Computed values

r²SCAN+U shifted to the HSE06 gap run on MgV₄O₁₀ in Pmm2 finished: refractive index at long wavelengths = 2.11, electronic permittivity = 4.44, refractive index at 589 nm = 2.31, birefringence at long wavelengths = 0.162, birefringence at 589 nm = 0.127, onset of direct absorption at 1 per μm = 2.10 eV
r²SCAN shifted to the HSE06 gap run on NaMnP in P4/nmm finished: refractive index at long wavelengths = 2.80, electronic permittivity = 7.84, refractive index at 589 nm = 3.40, birefringence at long wavelengths = 0.325, birefringence at 589 nm = 0.658, onset of direct absorption at 1 per μm = 2.14 eV
r²SCAN shifted to the HSE06 gap run on NaHg₂AlF₈ in C2/m finished: refractive index at long wavelengths = 1.54, electronic permittivity = 2.37, refractive index at 589 nm = 1.56, birefringence at long wavelengths = 0.048, birefringence at 589 nm = 0.051, Abbe number = 46
r²SCAN shifted to the HSE06 gap run on Ba₇H₁₂Br₂ in P-6 finished: refractive index at long wavelengths = 1.92, electronic permittivity = 3.70, refractive index at 589 nm = 1.98, birefringence at long wavelengths = 0.018, birefringence at 589 nm = 0.025, Abbe number = 21
r²SCAN shifted to the HSE06 gap run on SrPb(OH)₂Br₂ in Cm finished: refractive index at long wavelengths = 1.94, electronic permittivity = 3.75, refractive index at 589 nm = 1.99, birefringence at long wavelengths = 0.095, birefringence at 589 nm = 0.115, Abbe number = 23
r²SCAN+rVV10 shifted to the HSE06 gap run on OsCl₂F₃ in P-1 finished: refractive index at long wavelengths = 1.97, electronic permittivity = 3.89, refractive index at 589 nm = 2.13, birefringence at long wavelengths = 0.329, birefringence at 589 nm = 0.432, onset of direct absorption at 1 per μm = 2.61 eV
r²SCAN+U shifted to the HSE06 gap run on YUSi2O8 in I-4m2 finished: refractive index at long wavelengths = 1.92, electronic permittivity = 3.67, refractive index at 589 nm = 1.96, birefringence at long wavelengths = 0.062, birefringence at 589 nm = 0.063, Abbe number = 26
r²SCAN shifted to the HSE06 gap run on AgCrHfS₄ in Cm finished: refractive index at long wavelengths = 2.90, electronic permittivity = 8.42, refractive index at 589 nm = 3.49, birefringence at long wavelengths = 0.193, birefringence at 589 nm = 0.422, onset of direct absorption at 1 per μm = 1.93 eV